DFT results

- CdAg6 (R-3, rhombohedral): r2SCAN net spin moment 0.0 μB/atom
- Pd4YLa (F-43m, cubic): r2SCAN calculated band gap 0.0 eV
- Ga8As7P (F-43m): r2SCAN enthalpy of formation -0.5 eV atom⁻¹
- Ga5CaO8 (F-43m, cubic): r2SCAN modulus of rigidity 39 GPa, Young's modulus of elasticity 109 GPa
- InOBr (Pmmn): r2SCAN+rVV10 compression modulus 37 GPa
- In2AsP (P-4m2): r2SCAN+rVV10 density 5.20 g/cm3, energy relative to the most stable decomposition products 5 meV per atom, crystal binding energy relative to isolated atoms 3.33 eV atom⁻¹
- GaCu3Te4 (I-42m, tetragonal), (211) facet: r2SCAN+rVV10 surface energy 0.6 J/m^2
- HgCu2SiTe3Se (Cm, monoclinic), temperature: 300, mass of: Hg, mass: 65.0: Boltzmann equation in the hybrid HSE06, with Hg's mass set to 65 orientationally averaged κ_ph at room temperature from the BTE with HSE06 force constants and an artificial mass for one element 2.56 W/m·K, lattice thermal conductivity along the most conductive direction at room temperature from the Boltzmann transport equation (HSE06, atomic mass of one element changed) 2.90 W/m·K, smallest principal value of the HSE06 BTE lattice thermal conductivity tensor at room temperature with the mass of one element artificially altered 2.32 W/m·K, phonon thermal conductivity anisotropy (highest/lowest direction) at room temperature from the Boltzmann equation in HSE06, with mass substitution on one element 1.25, mean lattice thermal conductivity κ_l at room temperature from HSE06 Boltzmann transport, with all elements monoisotopic and one assigned a different mass 2.57 W/m·K, mean relative phonon linewidth at room temperature (BTE, HSE06, one element's mass changed) 2.92 %
- GaZnAgS3 (Cm, monoclinic): HSE06 calculated direct band gap 1.98 eV
- MnLa2O2Se2 (Cmc2_1, orthorhombic): r2SCAN density 5.96 g/cm3, energy relative to the most stable decomposition products 18 meV per atom, crystal binding energy relative to isolated atoms 5.82 eV atom⁻¹
- Ta5B6 (Cmmm, orthorhombic), (101) facet: r2SCAN surface energy 3.1 J/m^2
- Zn2TeS (I-42d, tetragonal), temperature: 300: Boltzmann equation in r2SCAN+rVV10 orientation-averaged phonon thermal conductivity at room temperature from r²SCAN Boltzmann transport calculations 13.89 W/m·K, κ_lat along the lowest-conductivity axis (T = 300 K, BTE, r²SCAN) 13.87 W/m·K, highest-to-lowest directional ratio of lattice thermal conductivity κ_l at room temperature obtained by solving the BTE with r2SCAN force constants 1.00, r2SCAN Boltzmann-equation mean phonon linewidth relative to frequency at room temperature 1.30 %, off-diagonal share of the lattice thermal conductivity at room temperature from r2SCAN Boltzmann transport 1.00 %